Simulation summary

Formula  System  Theory  Remark  Result
bare monoclinic HfO2(-111)  ordered monolayer of the phosphonic acid C2H7O3P (R-PO(OH)2 → RPO3H* + H*, R = ethyl, H* on a surface anion), 4.58 molecules per nm², 2 per cell  optB88-vdW on rev-vdW-DF2 geometries  this kind of calculation missed its lab check; such changes were mostly too negative; a proton has passed between the heads, so the equation gives their average form  Φ_coated − Φ_uncoated (step in E_vac at zero band bending) -1.35 eV
clean cobalt (0001) surface  ordered monolayer of the sulfonic acid C4H10O3S (R-SO3H → RSO3* + ½ H2, R = butyl), surface density 3.17 molecules per nm², 1 in each cell  rev-vdW-DF2  this kind of calculation missed its lab check; such changes were mostly too negative  work function change upon coating -2.11 eV
β-Si3N4(0001) with 6.0 OH and 6.0 NH per nm²  ordered monolayer of the silanetriol C18H40O3Si (O-H* + R-Si(OH)3 → O-Si(OH)2R* + H2O, R = octadecyl), 2 molecules per nm², 1 per cell  rev-vdW-DF2  this kind of calculation missed its lab check; such changes were mostly too negative; the silanes aren't cross-linked  Φ_coated − Φ_uncoated (step in E_vac at zero band bending) -1.41 eV
(101) surface of α-cristobalite SiO2 with a single-silanol density of 4.9 nm⁻²  ordered monolayer of the silanetriol C12H28O3Si (O-H* + R-Si(OH)3 → O-Si(OH)2R* + H2O, R = dodecyl), surface density 2.45 molecules per nm², 1 in each cell  rev-vdW-DF2  this kind of calculation missed its lab check; such changes were mostly too negative; the silanes aren't cross-linked  Φ_coated − Φ_uncoated (step in E_vac at zero band bending) 0.22 eV
clean ruthenium (0001) surface  ordered monolayer of the carboxylic acid C12H24O2 (R-COOH → RCOO* + ½ H2, R = undecyl), surface density 3.97 molecules per nm², 1 in each cell  r2SCAN+rVV10 on rev-vdW-DF2 geometries  this kind of calculation missed its lab check; such changes were mostly too negative  work function change upon coating -1.53 eV
clean copper (111) surface  ordered monolayer of the carboxylic acid C3H6O2 (R-COOH → RCOO* + ½ H2, R = ethyl), surface density 3.64 molecules per nm², 1 in each cell  r2SCAN+rVV10 on rev-vdW-DF2 geometries  this kind of calculation missed its lab check; such changes were mostly too negative  work function change upon coating -1.06 eV
clean silver (111) surface  ordered monolayer of the thiol C10H5F17S (R-SH → RS* + ½ H2, R = 1H,1H,2H,2H-perfluorodecyl), surface density 2.78 molecules per nm², 1 in each cell  rev-vdW-DF2  this kind of calculation missed its lab check; without the metal adatoms that real thiolates bind; such changes were mostly too negative  work function change upon coating 0.39 eV
bare rutile SnO2(110)  ordered monolayer of the thiol C8H18S (R-SH → RS* + H*, R = octyl, H* on a surface anion), surface density 4.66 molecules per nm², 2 in each cell  r2SCAN+rVV10 on rev-vdW-DF2 geometries  this kind of calculation missed its lab check; sensitive to the slab's thickness; such changes were mostly too negative; the slab's gap closes, so charge may pass between its sides  Φ_coated − Φ_uncoated (step in E_vac at zero band bending) -2.31 eV
unmodified Cu2O (111) surface  ordered monolayer of the carboxylic acid C13H26O2 (R-COOH → RCOO* + H*, R = dodecyl, H* on a surface anion), surface density 3.23 molecules per nm², 1 in each cell  optB88-vdW on rev-vdW-DF2 geometries  this kind of calculation missed its lab check; such changes were mostly too negative; a non-stoichiometric surface may be more stable; protons moved, so the layer isn't quite the equation's product; includes a rearrangement of the surface  Φ_coated − Φ_uncoated (step in E_vac at zero band bending) -1.14 eV
bare Mo(110)  ordered monolayer of the phosphonic acid C12H27O3P (R-PO(OH)2 → RPO3H* + ½ H2, R = dodecyl), 4.77 molecules per nm², 1 per cell  rev-vdW-DF2  this kind of calculation missed its lab check; such changes were mostly too negative  work function change upon coating -2.77 eV
hydroxylated α-Al2O3(0001), with 15.3 bridging OH per nm²  ordered monolayer of the aminosilane C6H17NSi (O-H* + R-SiMe2(NMe2) → O-SiMe2R* + HNMe2, R = ethyl), 3.41 molecules per nm², 2 per cell  BEEF-vdW on rev-vdW-DF2 geometries  this kind of calculation missed its lab check; such changes were mostly too negative  Φ_coated − Φ_uncoated (step in E_vac at zero band bending) 0.53 eV
TiO2(101) (anatase, clean surface)  ordered monolayer of the phosphonic acid C8H19O3P (R-PO(OH)2 → RPO3H* + H*, R = octyl, H* on a surface anion), surface density 5.17 molecules per nm², 2 in each cell  BEEF-vdW on rev-vdW-DF2 geometries  this kind of calculation missed its lab check; such changes were mostly too negative; protons moved, so the layer isn't quite the equation's product  Φ_coated − Φ_uncoated (step in E_vac at zero band bending) -1.40 eV
unmodified TiN (100) surface  ordered monolayer of the phosphonic acid C2H7O3P (R-PO(OH)2 → RPO3H* + ½ H2, R = ethyl), surface density 3.74 molecules per nm², 1 in each cell  r2SCAN+rVV10 on rev-vdW-DF2 geometries  this kind of calculation missed its lab check; such changes were mostly too negative  work function change upon coating 0.49 eV
bare (001) surface of the monoclinic polymorph of WO3  ordered monolayer of the amine C12H27N (R-NH2 → RNH2*, R = dodecyl), surface density 1.84 molecules per nm², 1 in each cell  r2SCAN+rVV10 on rev-vdW-DF2 geometries  this kind of calculation missed its lab check; such changes were mostly too negative  Φ_coated − Φ_uncoated (step in E_vac at zero band bending) -1.28 eV
bare wurtzite ZnO(10-10)  ordered monolayer of the phosphonic acid C7H9O3P (R-PO(OH)2 → RPO3H* + H*, R = benzyl, H* on a surface anion), surface density 2.39 molecules per nm², 2 in each cell  optB88-vdW on rev-vdW-DF2 geometries  this kind of calculation missed its lab check; such changes were mostly too negative; protons moved, so the layer isn't quite the equation's product  Φ_coated − Φ_uncoated (step in E_vac at zero band bending) -0.62 eV
clean tungsten (110) surface  ordered monolayer of the amine C10H6F17N (R-NH2 → RNH2*, R = 1H,1H,2H,2H-perfluorodecyl), surface density 2.83 molecules per nm², 1 in each cell  BEEF-vdW on rev-vdW-DF2 geometries  this kind of calculation missed its lab check; such changes were mostly too negative  work function change upon coating -1.32 eV
Ge(100)-(2×1), with one H on each dimer atom  ordered monolayer of the alkene C4H8 (Ge-H* + R-CH=CH2 → Ge-CH2CH2R*, R = ethyl), 3.13 molecules per nm², 1 per cell  optB88-vdW on rev-vdW-DF2 geometries  this kind of calculation missed its lab check; such changes were mostly too negative  Φ_coated − Φ_uncoated (step in E_vac at zero band bending) -0.66 eV
unmodified GaN (10-10) surface  ordered monolayer of the thiol C18H38S (R-SH → RS* + H*, R = octadecyl, H* on a surface anion), surface density 2.43 molecules per nm², 2 in each cell  BEEF-vdW on rev-vdW-DF2 geometries  this kind of calculation missed its lab check; such changes were mostly too negative  Φ_coated − Φ_uncoated (step in E_vac at zero band bending) -0.70 eV
clean iridium (111) surface  ordered monolayer of the thiol C12H26S (R-SH → RS* + ½ H2, R = dodecyl), surface density 4.49 molecules per nm², 2 in each cell  rev-vdW-DF2  this kind of calculation missed its lab check; such changes were mostly too negative  work function change upon coating -2.12 eV
H–Si(111) (one H on each surface Si)  ordered monolayer of the alkene C6H12 (Si-H* + R-CH=CH2 → Si-CH2CH2R*, R = butyl), surface density 3.13 molecules per nm², 2 in each cell  r2SCAN+rVV10 on rev-vdW-DF2 geometries  this kind of calculation missed its lab check; such changes were mostly too negative  Φ_coated − Φ_uncoated (step in E_vac at zero band bending) -0.61 eV
clean tantalum (110) surface  ordered monolayer of the thiol C2H6S (R-SH → RS* + ½ H2, R = ethyl), surface density 3.72 molecules per nm², 2 in each cell  BEEF-vdW on rev-vdW-DF2 geometries  this kind of calculation missed its lab check; such changes were mostly too negative  work function change upon coating -2.01 eV
clean gold (111) surface  ordered monolayer of the carboxylic acid C9H18O2 (R-COOH → RCOO* + ½ H2, R = octyl), surface density 3.92 molecules per nm², 2 in each cell  rev-vdW-DF2  this kind of calculation missed its lab check; such changes were mostly too negative; without the herringbone reconstruction  work function change upon coating -0.87 eV